Q: What does PBEsol give for B2 RuSc (Pm-3m) (remark: not checked against measurements)?
A: The (ħω_p)² is 57.2 eV².

Task: estimate the ωB97X-D3(BJ) result for the gas-phase oxidative-addition pathway from Ru(CH2CHCHCH2)(CO)2 + H2 to RuH2(CH2CHCHCH2)(CO)2 (remark: a species has a lower, rearranged form).
Answer: product-state d_H–H of the scissile bond after cleavage 2.11 angstrom, H–H Mayer bond order in the product (cleaved bond) 0.00, Ru-H distance (shorter new bond in the product) 1.60 Å, Ru-H Mayer bond order (shorter new bond in the product) 0.83, Ru-H distance (longer new bond in the product) 1.63 Å and Ru-H Mayer bond order (longer new bond in the product) 0.80

Task: estimate the LAK on r²SCAN geometries result for a Zn atom (bonded to 4 O; 3.83 Å from the defect) at interstitial H (charge -1; as H on metal; nearest metals Ga at 1.7 Å, Zn at 2.0 Å, Zn at 2.4 Å, Zn at 2.8 Å and Zn at 3.2 Å) in amorphous In-Ga-Zn oxide (In:Ga:Zn = 2:1:3) (remark: such values missed their lab check; a learned potential made the glass; usually not the lowest form at this charge).
Answer: nuclear quadrupole coupling constant C_Q of ⁶⁷Zn 9.9 MHz

Q: What does HSE06 ΔSCF on r²SCAN geometries give for an In atom (with a share of the trapped electrons; neighbours O at 2.08, 2.09 and 2.17 Å; nearest metal Zn at 2.86 Å; 1.47 Å from the defect) at an O vacancy (charge 0; the missing O was bonded to 1 In, 1 Ga and 2 Zn; nearest metals In at 1.5 Å, Ga at 1.8 Å, Zn at 1.8 Å, Zn at 2.8 Å and Ga at 3.7 Å) in a-In–Ga–Zn–O with cation ratio In:Ga:Zn = 2:1:1 (remark: not checked against measurements; a learned potential made the glass)?
A: The In 3d XPS binding energy shift vs. the mean over In atoms in the defect-free film is -0.36 eV.

Task: estimate the r2SCAN result for a W substitutional on Hf (W_{Hf}) in ordered Hf0.5Zr0.5O2 (P2_1) (atomically ordered alloy) (remark: the spin is unsure).
Answer: unpaired electron count at charge -4 0.0, W local moment for q = +1 (PAW sphere) 0.84 μ_B, W local moment for q = 0 (PAW sphere) 1.66 μ_B, W local moment for q = -1 (PAW sphere) 2.36 μ_B, W local moment for q = -2 (PAW sphere) 1.62 μ_B and W local moment for q = -3 (PAW sphere) 0.89 μ_B

Q: What does HSE06 give for BaRh3Pb6 intermetallic (Cmcm) (at the r2SCAN equilibrium geometry, lattice constants ordered c < a < b)?
A: The product of bulk resistivity and electron mean free path for current along a, with constant mean free path is 27.5 ×10⁻¹⁶ Ω m², the b-axis ρ₀λ figure of merit in the constant-mean-free-path approximation is 152 ×10⁻¹⁶ Ω m², the resistivity–mean free path product for transport along c, constant-λ approximation is 13.8 ×10⁻¹⁶ Ω m² and the constant-mean-free-path ρλ (harmonic mean over the three principal axes) is 26.0 ×10⁻¹⁶ Ω m².

Q: What does r2SCAN give for a free-standing wire, 0.45 nm across and running along [111], of rhodium silicide RhSi (P2_13) (10-atom Rh5Si5 repeat unit) (remark: partly reconstructed from the ideal cut)?
A: The average bond length change upon relaxation from the ideal cut is -0.5 % and the maximum internuclear distance across the wire is 3.6 angstrom.

Q: What does r²SCAN+rVV10 give for polar orthorhombic (Pca21) ZrO2 with Y on 12.5% of the cation sites and Nb on 12.5% of the cation sites (stress-free, one quasi-random Zr24Y4Nb4O64 cell, single domain, axis 1 the long one and 3 along the polarization as counted from fluorite) (remark: not checked against measurements)?
A: The e33 is -2.07 C/m², the e31 is -2.34 C/m², the e32 is -2.22 C/m², the e15 is -0.33 C/m² and the e24 is 0.83 C/m².

Task: estimate the RPBE on rescaled PBEsol geometries result for the (3 -1 1)-oriented surface of Ir (Fm-3m) (unreconstructed (100) vicinal) (remark: not checked against measurements).
Answer: surface energy 2.61 J/m2

Task: estimate the LAK on r²SCAN geometries result for a Zn atom (bonded to 4 O; 3.57 Å from the defect) at interstitial H (charge -1; as H on metal; nearest metals Zn at 1.7 Å, Zn at 1.8 Å, In at 2.7 Å, Zn at 2.7 Å and Zn at 2.9 Å) in amorphous InZnO_x (In/Zn = 1/3) (remark: such values missed their lab check; a learned potential made the glass; usually not the lowest form at this charge).
Answer: nuclear quadrupole coupling constant C_Q of ⁶⁷Zn -25.3 MHz

Task: estimate the RPBE//rev-vdW-DF2 result for H atom transfer from adsorbed CH2OH to the Si-terminated CoSi2(111) surface, leaving HCHO*.
Answer: ETS − EIS, with the adsorbed reactant as initial state 0.96 eV

Q: What does r2SCAN give for a substitutional Rh atom (Rh_{Si}) in Si (total spin moment of 0 μB in the +1 charge state and 1 μB in the 0 charge state) (remark: other motions may carry the capture; the carrier changes its orbital on the way; such barriers missed their lab check, and real ones can be far lower)?
A: The ΔEb for e⁻ capture (Marcus), initial charge state +1 is 0.13 eV.

Task: estimate the HSE06 (relaxed in HSE06) result for an interstitial O2 molecule in amorphous In-Ga-Zn oxide (In:Ga:Zn = 2:1:2) (at a site beside a void where it rests at charge 0 as a triplet O2 molecule, with O bonded to Zn at 2.36 Å, and O bonded to no metal, Fermi level at the conduction band minimum, against O2 gas) (remark: a learned potential made the glass; not checked against measurements, and a related check on crystals missed; without dispersion; one site in one model).
Answer: formation energy of the defect in the 0 charge state 1.37 eV, formation energy of the defect in the -1 charge state 0.97 eV and formation energy of the defect in the -2 charge state 0.77 eV

Q: What does r2SCAN give for interstitial H in amorphous In-Sn-Zn-O with an In:Sn:Zn atomic ratio of 3:1:2 (H attached to both Zn (1.72 Å) and In (2.01 Å), 2.54 Å from the closest O, charge state q = -1) (remark: a learned potential made the glass; this method's wavenumbers just missed their lab check)?
A: The highest harmonic vibrational frequency of H is 1404 cm⁻¹ and the H Bader charge is -0.47 e.

Q: What does r²SCAN+rVV10 give for CO2 adsorbed on Si0.5Ge0.5(100), with OH on each dimer's Si and H on its Ge, on alternate sides of the row (coverage 0.82 per nm², intact) (remark: one random arrangement of the alloy; at best metastable, as a reacted form is lower in r2SCAN+rVV10)?
A: The distortion energy of the surface on adsorption is 0.02 eV, the deformation energy of the adsorbate is 0.00 eV, the interaction energy of adsorbate and substrate frozen in their adsorbed geometries is -0.37 eV, the ΔEc,nl on adsorption (nonlocal dispersion term) is -0.13 eV, the ΔZPVE upon adsorption is 0.02 eV and the largest harmonic wavenumber of the adsorbed species is 2407 cm⁻¹.

Task: estimate the r2SCAN result for one N atom replacing one O atom in amorphous In-Ga oxide (In:Ga atomic ratio 1:2) (O site whose first shell was Ga (1.93, 1.95, 1.97 Å) and In (2.15 Å), electron chemical potential at the CBM, atomic chemical potentials set by ½N2 and ½O2) (remark: a learned potential made the glass; not checked against measurements, and a related check on crystals missed; a single hole may be bound too weakly; one site in one model; may include the glass's own relaxation; includes a lasting rearrangement of the glass).
Answer: formation energy of the defect in the 0 charge state 4.51 eV

Q: What does scalar-relativistic r²SCAN give for an isolated pair of neutral Ca and Mn atoms (lowest electronic state found)?
A: The HOMO energy at 1.1 Å is -4.12 eV, the HOMO energy at 1.2 Å is -3.22 eV, the HOMO energy at 1.3 Å is -2.61 eV, the HOMO energy at 1.4 Å is -2.23 eV, the HOMO energy at 1.5 Å is -3.02 eV and the HOMO energy at 1.6 Å is -3.26 eV.

Task: estimate the RPBE result for the hop of a host Hf atom into an adjacent Hf vacancy in hafnium silicide HfSi2 (Cmcm) (d = 3.64 Å, Δ(x, y, z) = (0, 0, -1) in fractional coordinates) (remark: not checked against measurements; another atom leaves its site on the way).
Answer: migration barrier 5.06 eV

Task: estimate the RPBE on r²SCAN geometries result for W migration by the vacancy mechanism in TiB2 (P6/mmm) (on Ti's site, paired with a vacancy of Ti) (remark: not checked against measurements; activation energies built on it missed their lab check).
Answer: activation energy for migration within the (001) plane 7.44 eV, upper bound on the migration barrier for three-dimensional diffusion 9.64 eV and peak energy of the highest impurity–vacancy exchange step, measured from the most strongly bound impurity–vacancy pair 7.44 eV

Q: What does r²SCAN+rVV10 give for a freestanding ZrO2 membrane with (101) faces and 5 cation layers, derived from the tetragonal P42/nmc polymorph (Miller indices refer to a 3.6 × 3.6 × 5.2 Å cell, 1×2 supercell, clean surfaces) (remark: not checked against measurements; the k-mesh can miss a band edge)?
A: The ionization energy averaged over both surfaces is 7.34 eV, the Eea averaged over the two sides is 2.86 eV and the calculated band gap (counting any surface states) is 4.48 eV.

Q: What does RPBE ΔSCF on r²SCAN+rVV10 geometries give for a surface Ti atom (bonded to 5 N, and to Cl of the adsorbate; 0.1 Å below the adsorbate-free surface's top heavy atom; one of 2 alike) beside reacted SiH2Cl2 (split into ClH2Si (on Ti) and Cl (on Ti)) on clean TiN(100) surface (coverage 0.86 × 10¹⁴ cm⁻²) (remark: its lab check passed, but had no case like this; its calibration, in a metal, may not carry over; other products may be lower)?
A: The titanium 2p3/2 electron binding energy below the Fermi level after calibration against a single experimental peak is 454.95 eV.

Q: What does PBEsol on r²SCAN geometries give for cobalt interstitial in amorphous SiOCN with 11% hydrogen (+2 charge state, Fermi level at the middle of the gap, averaged over supercells using the most stable site in each) (remark: not checked against measurements; the glass is a bond-switching model)?
A: The formation energy in the Co-rich limit (bulk Co reference) is 4.99 eV and the E_sol vs. isolated Co atom is -0.83 eV.

Q: What does scalar-relativistic MP2 give for an isolated pair of neutral K and Ir atoms (lowest electronic state found, head-on collision, by centre-of-mass energy) (remark: not checked against measurements; lacks spin-orbit coupling, which matters here)?
A: The distance of closest approach at 1 eV is 1.819 angstrom, the distance of closest approach at 30 eV is 1.318 angstrom and the distance of closest approach at 100 eV is 1.066 angstrom.

Task: estimate the optB88-vdW//rev-vdW-DF2 result for the reaction CH3CHC(O)CHCCHC* + O* → CH2CHC(O)CHCCHC* + OH* on Ru(0001) (remark: not checked against measurements).
Answer: reaction energy with each species adsorbed separately 0.32 eV

Task: estimate the PBEsol result for antipolar orthorhombic Hf0.5Zr0.5O2 (Pbca) with 6.25 cat.% La, 6.25 cat.% Ga and charge-compensating oxygen vacancies (3.12% of O sites) (stress-free, Hf14Zr14La2Ga2O62 SQS supercell, one configuration) (remark: not checked against measurements).
Answer: calculated band gap (counting any defect levels) 3.71 eV

Task: estimate the transition-state theory on HSE06-D3(BJ)//r²SCAN+rVV10 result for the reaction N-H* + SiCl4 → N-SiCl3* + HCl on a-Si3N4 with 4.3 NH2/nm² and 4.3 NH/nm² (1.16 nm² supercell, gas pressure 10 Pa) (remark: r2SCAN+rVV10 missed its lab check on sticking probabilities; includes a surface proton's move; its edge-sharing tetrahedra may be unusually reactive; one patch of a glass that a learned potential made; the slab has a lower form).
Answer: Arrhenius Ea of the reaction from the adsorbed state at 250 °C 0.72 eV and log k (base 10, k in s⁻¹) for the surface reaction from the adsorbed state at 250 °C 6.1

Task: estimate the LAK on r²SCAN geometries result for a metal with a share of the trapped electrons at interstitial H (charge -1; with two electrons trapped on metals) in am-InGaZnO4 (remark: such values missed their lab check; a learned potential made the glass; some sites may ionize in a larger cell; some sites include a lasting rearrangement of the glass; most sites are probably less stable than at charge +1).
Answer: average magnitude of C_Q(⁷¹Ga) over 18 such Ga sites 20.8 MHz, lowest absolute value of e²qQ/h (C_Q) for ⁷¹Ga among 18 such sites occupied by gallium 8.0 MHz, absolute ⁷¹Ga C_Q (highest of 18 sites where that metal is Ga) 36.5 MHz and ⁷¹Ga NMR C_Q magnitude spread (1σ, 18 sites where that atom is Ga) 6.7 MHz

Task: estimate the PBEsol on r²SCAN+rVV10 geometries result for paired Mg_Al and O_N substituents at the 180° DW on (11-20) in wz-AlN (armchair wall between inversion domains, defect charge 0, coordinates (0.333, 0.667, 0) and (0.333, 0.667, -0.5) referred to the nonpolar parent cell, one complex in 107 Å² of wall, propagation under a planar-wall constraint) (remark: not checked against measurements).
Answer: activation energy of the single wall step that crosses the defect, taken in the easier direction 1.486 eV, energy barrier for the domain wall to step through the defect in the harder direction 1.756 eV, overall barrier to wall passage through the defect, lower-barrier direction 1.961 eV, maximum cumulative energy rise as the domain wall passes the defect, harder direction 2.433 eV and domain-wall motion barrier without the defect, for the same wall area 1.873 eV

Task: estimate the B2GP-PLYP-D3(BJ)//ωB97X-D3(BJ) result for dissociative electron attachment to gas-phase CrOF4 yielding F⁻ and CrOF3 (remark: not checked against measurements; the double hybrid and the other functionals disagree; spin-contaminated).
Answer: thermodynamic energy threshold E_thr at 0 K 0.69 eV

Q: What does r²SCAN+rVV10//rev-vdW-DF2 give for SiBr3I adsorbed on Si-terminated Mo3Si(110) (remark: the same calculation in rev-vdW-DF2 missed its lab check on binding energies)?
A: The harmonic Gibbs free energy of adsorption at 10 Pa and 200 °C is 0.45 eV, the harmonic Gibbs free energy of adsorption at 10 Pa and 300 °C is 0.71 eV and the harmonic Gibbs free energy of adsorption at 10 Pa and 400 °C is 0.97 eV.

Q: What does LAK ΔSCF on r²SCAN geometries give for an O atom (neighbours Zn at 1.88 Å (which has 3 O), Zn at 1.97 Å (4 O), Zn at 1.99 Å (4 O), In at 2.25 Å (6 O); 3.62 Å from the defect) at an O vacancy holding one H (charge -1; as H on metal; the missing O was bonded to 1 In and 2 Zn; nearest metals Zn at 1.8 Å, In at 2.1 Å, Zn at 2.8 Å, Zn at 2.8 Å and Zn at 3.0 Å) in a-In–Ga–Zn–O with cation ratio In:Ga:Zn = 1:3:6 (remark: not checked against measurements; a learned potential made the glass; it may ionize in a larger cell; metals trap two of the electrons, and in HSE06 such forms are almost never as stable as charge +1; without the cell's charged background, about 0.2 eV higher per unit of positive charge)?
A: The O 1s XPS binding energy shift vs. the mean over O atoms in the defect-free film is -0.49 eV.

Q: What does PBE0-D3(BJ) on r²SCAN+rVV10 geometries give for the reaction Si-C + HF → Si-F + H-C of one molecule with one Si-C bond in SiOCN glass (H atomic fraction 11%, model stoichiometry Si40O40N18C10H14) (at one 1.84 Å bond picked for a low transition state, with the attacked Si bonded to 2 O, 1 N and 1 C, and the leaving C to 4 Si at angles of 96°, 103° and 119° to the bond) (remark: the glass is a bond-switching model; the highest of 2 saddles; the H passes by way of another atom; a higher saddle may lie on the way)?
A: The calculated transition-state band gap at Γ is 4.95 eV.